DFT results

Al2TiO5 [Pnma], temperature: 300 / r2SCAN / lattice contribution to the c-axis thermal conductivity at 300 K from Boltzmann transport theory at the r2SCAN level 7.45 W m-1 K-1 [experiment: Al2TiO5 (tialite, Cmcm): thermal conductivity 2 W/(m K) (ceramic, sintered at 1500 C, density only 2.9-3.0 g/cm3)]
As₂GaLiZn [Fdd2] / r2SCAN / B0 64 GPa
Al₉Co₂Sr(112) [I4₁/amd], nonmagnetic calculation / r2SCAN / work function 4.01 eV
Au₃La₃Sb₄ [I4̄3d], temperature: 600, bands: hse06, carriers: holes, doping: 19 / AMSET without the carriers' screening of phonons (r²SCAN's bands fitted to HSE06's, with spin-orbit coupling) / thermoelectric power from AMSET for 10¹⁹ holes/cm³ at 600 K 473 μV/K / maximum p-type power factor at 600 K from AMSET 48.4 μW/(cm K²) / (S²σ)_max for hole doping along the highest-PF axis (AMSET, T = 600 K) 48.4 μW/(cm K²) / thermoelectric power factor (PF) anisotropy ratio, best/worst axis, with hole doping optimized for the best axis (AMSET, T = 600 K) 1.0 / ZT_max (p-type, T = 600 K, κph assumed) 1.56